Computed values

| formula | case | method | remark | result |
|---|---|---|---|---|
| InGaZnO₄ (amorphous) | O atom (neighbours Ga at 1.82 Å (which has 4 O), Zn at 1.95 Å (4 O), In at 2.12 Å (6 O); 3.06 Å from the defect) at an O vacancy holding one H (charge -1; as H on metal; the missing O was bonded to 1 In and 3 Ga; nearest metals Ga at 2.0 Å, Ga at 2.2 Å, Ga at 2.5 Å, In at 2.5 Å and In at 2.9 Å) | r2SCAN | such values missed their lab check; a learned potential made the glass; metals trap two of the electrons, and in HSE06 such forms are almost never as stable as charge +1 | ¹⁷O C_Q 4.01 MHz; asymmetry parameter η of the electric field gradient tensor 0.27 |
| amorphous mixed oxide of indium, gallium and zinc in the atomic proportions 4:2:3 | O atom (bonded to 2 In and 2 Zn; 3.03 Å from the defect) at interstitial H (charge +1; as a hydroxyl; nearest metals Ga at 2.4 Å, In at 2.7 Å, Ga at 2.8 Å, In at 2.8 Å and In at 2.8 Å) | HSE06 on r²SCAN geometries | such values missed their lab check; a learned potential made the glass | ¹⁷O C_Q -2.78 MHz |
| amorphous InGaO_x (In/Ga = 1/1) | O atom (bonded to 3 In and 1 Ga; 3.37 Å from the defect) at an O vacancy (charge 0; the missing O was bonded to 3 In; nearest metals In at 1.7 Å, In at 1.9 Å, In at 2.6 Å, Ga at 3.4 Å and Ga at 3.5 Å) | HSE06 on r²SCAN geometries | such values missed their lab check; a learned potential made the glass; the sign means little, as η is near 1 | ¹⁷O C_Q -2.57 MHz |
| amorphous InZnO_x (In/Zn = 1/2) | O atom (bonded to 1 In and 3 Zn; 3.72 Å from the defect) at an O vacancy (charge +2; the missing O was bonded to 1 In and 3 Zn; nearest metals Zn at 2.0 Å, Zn at 2.2 Å, In at 2.4 Å, Zn at 2.7 Å and Zn at 3.3 Å) | HSE06 on r²SCAN geometries | such values missed their lab check; a learned potential made the glass; includes a lasting rearrangement of the glass | ¹⁷O C_Q -2.23 MHz |
| amorphous mixed oxide of indium, gallium and zinc in the atomic proportions 1:1:2 | O atom (bonded to 1 Ga and 2 Zn; 2.97 Å from the defect) at interstitial H (charge -1; as a hydroxyl; nearest metals Ga at 2.3 Å, Zn at 2.4 Å, Zn at 2.5 Å, Ga at 2.6 Å and In at 2.8 Å) | r2SCAN | such values missed their lab check; a learned potential made the glass; metals trap two of the electrons, and in HSE06 such forms are almost never as stable as charge +1; includes a lasting rearrangement of the glass | ¹⁷O C_Q 5.16 MHz; asymmetry parameter η of the electric field gradient tensor 0.13 |